Calculated properties

Ga dangling bond (backed by three As) with added H near the interface of HfO2 on GaAs(110), 0.9 Å into the GaAs from interface 2, the lower (110) face of GaAs against HfO2
functional: HSE06 hybrid DFT
remark: one site in one model; a lower structure may be missing; not checked against measurements
passivation reaction energy (negative if exothermic) exchanging atoms with H2 molecules (Fermi level at mid-gap of GaAs): -0.28 eV

near-interface Si dangling bond (three Si–C back bonds) in polar-face 4H-SiC/SiO₂ after H addition, 0.8 Å into the 4H-SiC from interface 1, the Si face, (0001), of 4H-SiC against SiO2
functional: HSE06 hybrid DFT
remark: one site in one model; a lower structure may be missing; this method missed its lab check
passivation reaction energy (negative if exothermic) exchanging atoms with H2 molecules (Fermi level at mid-gap of 4H-SiC): -1.20 eV

a Si dangling bond (backed by two Si and one O) with added H near the interface of HfO2/SiO2 on Si(001), 0.5 Å into the Si from interface 4, the lower (001) face of Si against SiO2
functional: r2SCAN meta-GGA
remark: one site in one model; a lower structure may be missing; the same calculation in HSE06 missed its lab check
passivation reaction energy (negative if exothermic) exchanging atoms with H2 molecules (Fermi level at mid-gap of Si): -1.32 eV

N in place of O with additional H near the interface of amorphous SiO₂ atop amorphous InGaZnO₄ in model 2, 1.8 Å into the amorphous SiO2 from interface 1
functional: r2SCAN meta-GGA
remark: one site in one model; not checked against measurements
passivation reaction energy (negative if exothermic) exchanging atoms with H2 molecules (Fermi level at mid-gap of amorphous InGaZnO4): -2.66 eV